V₃Ru₄Zn in R3̄m, (112̄0) surface plane, 6.3 Å film by HISS (remark: doubtful: it includes the strain energy of another functional's geometry) -> surface energy 3.01 J/m²
Ba2InTe4 in P21/m by HSE06 -> calculated band gap 0.00 eV
InSbS in C2/m, 2D form, 1 layer by rVV10 -> electron effective mass 0.24 electron masses
Rb2Te5 in C2/m, (001) surface, 5.1 Å film by HSE06 -> surface energy 0.13 J/m²
Hf₂MoFe₃ in R3̄m, v_Mo⁰, 24-atom cell by r²SCAN (remark: not the ground state) -> density of states within about 0.4 eV of the Fermi level 0.748 states/eV per atom, spin polarisation near the Fermi level -6.35 %, net spin moment of the cell 20.73 μB, largest spin moment on one atom 2.526 μB
Al4Se3SCl4 in P3m1 by HSE06+D3 -> calculated band gap 4.68 eV
HfPd3, (0001) film, about 12 Å thick by HSE06 -> calculated band gap 0.00 eV
MoRhPt in I4mm, (110) surface, 9.7 Å film by LDA -> work function 5.20 eV
KS in P-62m by r²SCAN -> calculated band gap 1.82 eV
Pt₂Ni₆Ge₃Si₅ in Pm, v_Si⁰ (site 4 of 5), 32-atom cell by PBEsol -> density of states within about 0.4 eV of the Fermi level 0.323 states/eV per atom
HfTiPd₄O₁₂ in C2/m by LDA (remark: doubtful: it includes the strain energy of another functional's geometry) -> energy of mixing from TiPd2O6 and HfPd2O6 in the P-31m structure 8.740 meV/atom
ZnO, Au_Zn, 1 in 18 by r²SCAN+D3(BJ) -> net spin moment of the cell 1 μB, largest spin moment on one atom 0.285 μB
CuPSe in Pnma, (001) surface, 5.4 Å film by PBEsol (remark: doubtful) -> density of states within about 0.2 eV of the Fermi level 0.310 states/eV per atom
ZrSn4S4Se6 in P3m1, neutral Se vacancy (site 5 of 6), 45-atom cell, from the pure elements by mBEEF (remark: doubtful: it includes the strain energy of another functional's geometry) -> formation energy 2.56 eV
BaGd2PdO5 in P4/mbm, (101) surface, 4.4 Å film by PBEsol -> mean distance to the nearest neighbour 2.129 Å, distance between the film's outermost nuclei 3.338 Å, shortest distance between two atoms 1.945 Å
In₂AlAs₃ in P3̄m1 by LDA (remark: doubtful) -> density of states within about 0.4 eV of the Fermi level 0.458 states/eV per atom
Ru₃CoAl₄ in P4/mmm, Cu_Co, 1 in 4 by PBEsol -> density of states within about 0.4 eV of the Fermi level 0.665 states/eV per atom
chalcopyrite MgGeP₂, Pd_Mg, 1 in 8 by M06-SX (remark: doubtful) -> calculated widest gap near the Fermi level 0.858 eV; vs lab value: undoped MgGeP2 (sphalerite, F-43m): band gap 2.0 eV
AuAgIn₄ in P4/mmm, Pt_Ag, 1 in 4 by r²SCAN+SOC -> density of states within about 0.4 eV of the Fermi level 0.325 states/eV per atom
MnHgC₄N₄S₄ in P1 by r²SCAN -> lattice constant a 4.427 Å, lattice constant b 8.322 Å, lattice constant c 8.322 Å
La₂ZnSi in P2₁/m, (010) surface plane, 6.2 Å film by r²SCAN -> mean distance to the nearest neighbour 2.798 Å, distance between the film's outermost nuclei 4.237 Å, shortest distance between two atoms 2.511 Å
Bi₃SbV₄O₁₆ in P2 by HSE06 -> density 6.231 g/cm³, mean distance to the nearest neighbour 1.801 Å, lattice constant a 5.011 Å, lattice constant b 12.04 Å, lattice constant c 5.336 Å, β of the conventional cell 90.26 °
Ca₂CuO₃ in Immm, (100) surface plane, 9.7 Å film by PBEsol -> surface energy 1.48 J/m²
NbCoCuIn in F4̄3m, (110) surface plane, 4.3 Å film by PBEsol -> surface energy 1.78 J/m²